Simulation summary

At the ωB97M-V//ωB97X-D3(BJ) level, the gas-phase dissociation MoH → Mo + H (remark: not checked against measurements) shows a bond dissociation energy (BDE) at 0 K of 2.36 eV.
At the r²SCAN+rVV10 level, a free-standing (110) film of 6 cation layers cut from tetragonal (P42/nmc) HfO2 (indexed on a 3.6 × 3.6 × 5.2 Å cell, with 1 H2O taken up on each face per 26 Å² cell) (remark: the same calculation in HSE06 missed its lab check; it may have no barrier to the lower form; sensitive to the arrangement of H; only metastable; the k-mesh can miss a band edge) shows a bulk-referenced IP of the surface with the higher vacuum energy of 7.33 eV and an ionisation energy I from bulk Ev at the face with lower E_vac of 7.30 eV.
At the LAK on r²SCAN geometries level, an O atom (of a hydroxyl; neighbours Zn at 1.98 Å (which has 5 O), Zn at 2.11 Å (4 O), In at 2.28 Å (5 O); H at 0.994 Å; 0.99 Å from the defect) at an O vacancy holding two H (charge +2; as one H on metal and a hydroxyl; the missing O was bonded to 2 In, 1 Ga and 1 Zn; nearest metals In at 2.1 Å, Zn at 2.2 Å, In at 2.2 Å, Ga at 2.4 Å and Ga at 3.7 Å) in amorphous phase of In-Ga-Zn-O with 10:1:1 cation stoichiometry (remark: such values missed their lab check; a learned potential made the glass) shows an oxygen-17 quadrupolar coupling C_Q of -5.29 MHz and an electric field gradient asymmetry parameter of 0.68.
At the PBEsol level, Pt–Al vacancy pair in Al3 Pt2 (No. 164) (remark: the same calculation in r2SCAN missed its lab check on diffusion in compounds; a lower path may exist) shows an Em in the basal plane of 1.51 eV, an activation energy for diffusion in the basal plane (formation + migration), stoichiometric crystal at 300 °C of 4.42 eV, an Em along c of 2.13 eV and an Ea of diffusion along [001], formation energy included, stoichiometric material at 300 °C of 5.04 eV.
According to transition-state theory on rev-vdW-DF2//r²SCAN+rVV10, the reaction [C8H10N]* + HfCp(NMe2)3 → NMe2* + [C8H10N]Hf(C5H5)(NMe2)2* (HfCp(NMe2)3 = (cyclopentadienyl)tris(dimethylamido)hafnium) at a full inhibitor layer of N,N-dimethylaniline (bound by PhNMe2 → C8H10N* + ½ H2; 1.9 per nm²) on bare Ru(0001) surface (supercell area 1.57 nm², p_gas = 10 Pa) (remark: not checked against measurements; from a constrained structure, not a true saddle; with estimated vibrations) has a decadic logarithm of the rate coefficient in s⁻¹ for reaction out of the adsorbed state at 250 °C of -39.9.
According to rev-vdW-DF2//r²SCAN+rVV10, the reaction SiCl2(g) + H* → SiHCl2* (insertion in a surface bond) at a surface Si atom on 4H-SiC(112̄0):H (1.07 nm² simulation cell) (remark: not checked against measurements) has an Ea from the adsorbed state of 0.90 eV, an apparent activation energy (TS relative to the separated reactants) of 0.36 eV, a backward reaction barrier of 1.74 eV and a ΔE‡_overall, largest rise from any state to a subsequent one of 0.90 eV.
According to r²SCAN+rVV10, the reaction Si-O + HCl → Si-Cl + H-O of one molecule with one Si-O bond in amorphous Si2N2O (at one 1.63 Å bond picked for a low transition state, with the attacked Si bonded to 3 O and 1 N, and the leaving O to 2 Si at an angle of 122° to the bond) (remark: a learned potential made the glass) has a ΔE_ZPE (free gas + empty glass → pre-reactive complex) of 0.06 eV.
According to PBEsol, the Nb–vacancy pair (VRh–NbRh) in Rh (most stable configuration on the diffusion path) (remark: a rival form or path lies close; this method missed its lab check) has a lowest eigenvalue of the elastic dipole tensor (positive for lattice expansion) of -4.8 eV, a second-largest principal component of the elastic dipole tensor (positive if the defect expands the lattice) of -2.1 eV and an elastic dipole tensor, max. principal value (> 0 for expansion) of -2.0 eV.